[HSE] tetragonal Cu2GaAlSe4 (space group I-4, No. 82): calculated band gap = 1.79 eV [experimental value: CuAl0.5Ga0.5Se2 (alloy): band gap = 2.21 eV (single crystal, 10 K, from A exciton series, wavelength-modulated reflectivity)]
[r2SCANh] LiCaCO3F (space group P-6m2): calculated band gap = 5.38 eV
[GGA-PBEsol] monoclinic ZrTe2 (zirconium(IV) telluride) (space group C2/m, No. 12): calculated band gap = 0.00 eV
[HISS+SOC] Mg2SeTe (space group P4/mmm): calculated band gap = 1.54 eV